Computed values

Crystal; Symmetry; Method; Result
ZrY4Si3; P-31m, #162; r²SCAN; "mean Y Bader volume 18.0 Å^3; mean Zr Bader volume 17.1 Å^3; mean Si Bader volume 31.3 Å^3"
RhMo3V4; Pmmm, #47; r²SCAN; "mean V Bader volume 10.4 Å^3; mean Mo Bader volume 17.5 Å^3; mean Rh Bader volume 18.7 Å^3"
Pt3Pd2La; P6/mmm, #191; r²SCAN; "mean La Bader volume 20.3 Å^3; mean Pd Bader volume 16.1 Å^3; mean Pt Bader volume 19.5 Å^3"
Sc5Te3; P6_3/mcm, #193; r²SCAN; "mean Sc Bader volume 14.6 Å^3; mean Te Bader volume 36.3 Å^3"
Np2AgK3Se6; C2/m, #12; r2SCAN+rVV10; "mean K Bader volume 21.3 Å^3; mean Ag Bader volume 21.6 Å^3; mean Np Bader volume 20.4 Å^3; mean Se Bader volume 36.1 Å^3"
Fe4Cr3; I4/mmm, #139; r²SCAN; "mean Cr Bader volume 11.8 Å^3; mean Fe Bader volume 12.5 Å^3"
AuBa4N; Cmcm, #63; r²SCAN; "mean Ba Bader volume 44.5 Å^3; mean Au Bader volume 51.3 Å^3; mean N Bader volume 23.6 Å^3"
InCo3Sc4; P4/mmm, #123; r²SCAN; "mean Sc Bader volume 11.4 Å^3; mean Co Bader volume 21.4 Å^3; mean In Bader volume 28.9 Å^3"
Na3YP2O8; C2/m, #12; r²SCAN; "mean Na Bader volume 8.5 Å^3; mean Y Bader volume 12.5 Å^3; mean P Bader volume 2.8 Å^3; mean O Bader volume 16.3 Å^3"
Sn4Ni3MgLa2; P-4m2, #115; r²SCAN; "mean La Bader volume 23.2 Å^3; mean Mg Bader volume 6.6 Å^3; mean Ni Bader volume 18.0 Å^3; mean Sn Bader volume 27.2 Å^3"
CrSrF5; P2_12_12_1, #19; r2SCAN+U; "mean Sr Bader volume 16.8 Å^3; mean Cr Bader volume 7.4 Å^3; mean F Bader volume 13.7 Å^3"
GaZn2RhSc4; R-3m, #166; r²SCAN; "mean Sc Bader volume 11.6 Å^3; mean Rh Bader volume 28.1 Å^3; mean Zn Bader volume 21.6 Å^3; mean Ga Bader volume 26.1 Å^3"
Au3Cu2Pd4; C2/m, #12; r²SCAN; "mean Pd Bader volume 15.3 Å^3; mean Cu Bader volume 11.3 Å^3; mean Au Bader volume 17.3 Å^3"
Am4Al6O12Te; I-43m, #217; r²SCAN; "mean Al Bader volume 3.5 Å^3; mean Am Bader volume 26.0 Å^3; mean O Bader volume 18.6 Å^3; mean Te Bader volume 61.9 Å^3"
Sn2CuAgSe4; Fmm2, #42; r2SCAN+rVV10; "mean Ag Bader volume 22.7 Å^3; mean Cu Bader volume 15.4 Å^3; mean Sn Bader volume 23.1 Å^3; mean Se Bader volume 29.4 Å^3"
NbNa3Se4; P-43m, #215; r2SCAN+rVV10; "mean Na Bader volume 11.2 Å^3; mean Nb Bader volume 16.0 Å^3; mean Se Bader volume 48.2 Å^3"
Al20V2Eu; Fd-3m, #227; r²SCAN; "mean Eu Bader volume 18.4 Å^3; mean V Bader volume 14.9 Å^3; mean Al Bader volume 16.4 Å^3"
MgRuPdSn; F-43m; r²SCAN; "mean Mg Bader volume 5.2 Å^3; mean Ru Bader volume 21.2 Å^3; mean Pd Bader volume 19.9 Å^3; mean Sn Bader volume 17.4 Å^3"
Ir6Ti5Mg; Immm, #71; r²SCAN; "mean Mg Bader volume 4.9 Å^3; mean Ti Bader volume 8.8 Å^3; mean Ir Bader volume 21.6 Å^3"
GaPt3Ba2; Pmm2, #25; r²SCAN; "mean Ba Bader volume 25.9 Å^3; mean Pt Bader volume 28.5 Å^3; mean Ga Bader volume 19.9 Å^3"
CoLa2; Pnma, #62; r²SCAN; "mean La Bader volume 26.4 Å^3; mean Co Bader volume 26.7 Å^3"
RuLi2O3; C2/m, #12; r²SCAN; "mean Li Bader volume 2.8 Å^3; mean Ru Bader volume 10.3 Å^3; mean O Bader volume 12.1 Å^3"
Ag2NaF3; Pmmn, #59; r²SCAN; "mean Na Bader volume 7.7 Å^3; mean Ag Bader volume 17.2 Å^3; mean F Bader volume 13.3 Å^3"
Sn6Mg6Ba; Immm, #71; r²SCAN; "mean Ba Bader volume 26.9 Å^3; mean Mg Bader volume 7.9 Å^3; mean Sn Bader volume 43.4 Å^3"